Formula & Symmetry & Functional & Result \\
\hline
Bi2BrInO4 & P4/mmm, #123 & r²SCAN & 5p-projected electron count per In site in the occupied bands 0.7; centroid of the occupied In 5p PDOS (E_VBM = 0) -3.61 eV; 2p-projected electron count per O site in the occupied bands 4.9; centroid of the occupied O 2p PDOS (E_VBM = 0) -2.74 eV; 4p-projected electron count per Br site in the occupied bands 5.5; centroid of the occupied Br 4p PDOS (E_VBM = 0) -1.85 eV \\
Rh2PdSn4 & C2/m & r²SCAN & ρλ product along the least favorable axis 31.3 ×10⁻¹⁶ Ω m² \\
GaBr2 & Pnna & r2SCAN+rVV10 & energy offset between the first and second valence bands 0.00 eV \\
AsBa5In2 & I4/mcm, #140 & r²SCAN & Ba-5d N(EF) per eV per Ba atom 0.49; In-5s N(EF) per eV per In atom 0.023; In-5p N(EF) per eV per In atom 0.84; As-4s N(EF) per eV per As atom 0.006; As-4p N(EF) per eV per As atom 0.061 \\
Cl4KTl & I41/a, #88 & r2SCAN+rVV10 & density-of-states mass of conduction electrons 0.70 m0; NC (300 K) 1.5e+19 cm⁻³; energy separation between the two lowest conduction bands 0.70 eV; hole eff. mass 6.2 m0; hole density-of-states effective mass 12 m0; 300 K effective density of valence-band states NV 1.1e+21 cm⁻³ \\
Ga2Nd4O9 & P21/c, #14 & r²SCAN & mean atomic volume 16 Å³ per atom \\
IrP2RhSr & I-4m2, #119 & r²SCAN & abs. cross section per particle volume (small sphere in water, 400–700 nm) 18 μm²/μm³; abs. cross section per particle volume (small sphere in water, 700–1350 nm) 9.5 μm²/μm³ \\
EuGeSbO6 & P312 & r²SCAN & magnetic moment per atom 0.7 μ_B/atom \\
Co4Ni15Pt & P4/mmm, #123 & r²SCAN & site-resolved magnetic moment (Pt) 0.30 Bohr magnetons \\
GeNi7P2Sb2 & I4/mmm, #139 & r²SCAN & formation energy from the elements -0.3 eV per atom \\
La2MgMnO6 & R-3, #148 & r2SCAN+U & energy above the convex hull 0.0 meV/atom; density ρ 6.45 g cm⁻³ \\
Ag2CaS4Sb & I-4m2, #119 & r²SCAN & density ρ 5.01 g cm⁻³ \\
Hf2SnB & P63/mmc & r²SCAN & colour parameter L* 75; CIE a* 1; CIELAB b* -1; C* (CIELAB color) 1 \\
In3Yb & Pm-3m, #221 & r²SCAN & bulk modulus B0 52 GPa \\
YAgTeS & P21 & r2SCAN+rVV10 & computed lowest direct bandgap including spin-orbit interaction 1.01 eV \\
FeO24P6Ti3V2 & R3, #146 & r2SCAN+U & site-resolved magnetic moment (Fe) 3.47 Bohr magnetons \\
Ta & Pm-3n & r²SCAN & shortest Ta–Ta bond length 2.64 Å \\
O5Os2 & C2/c, #15 & r²SCAN & 5d-projected electron count per Os site in the occupied bands 5.4; centroid of the occupied Os 5d PDOS (E_VBM = 0) -4.73 eV; 2p-projected electron count per O site in the occupied bands 4.8; centroid of the occupied O 2p PDOS (E_VBM = 0) -5.20 eV \\
Y4NiTe3 & Cmmm & r2SCAN+rVV10 & elastic modulus c11 108 GPa; elastic modulus c12 30.1 GPa; elastic modulus c13 58.9 GPa; elastic modulus c22 128 GPa; elastic modulus c23 23.0 GPa; elastic modulus c33 109 GPa \\
CuO4Ru & I41/a, #88 & r2SCAN+U+rVV10 & ρλ product along the least favorable axis 38.6 ×10⁻¹⁶ Ω m² \\
F7NaRb2Zn2 & I4/mmm, #139 & r²SCAN & effective mass of holes in the a–b plane 1.7 m0 \\
Fe2GaPt8 & C2/m, #12 & r²SCAN & mean atomic volume 15 Å³ per atom \\
Ba2PdAuIn4 & Amm2 & r²SCAN & Vzz(Pd) 4.89 ×10²¹ V/m²; EFG asymmetry parameter η at the Pd site 0.23; size of the Pd NMR quadrupolar coupling CQ 78.0 MHz; highest Pd NQR frequency 23.1 MHz \\
BaLa4Mg5 & P4/mmm & r²SCAN & average net Bader charge per Ba atom 0.86 e; average net Bader charge per La atom 0.64 e; average net Bader charge per Mg atom -0.68 e \\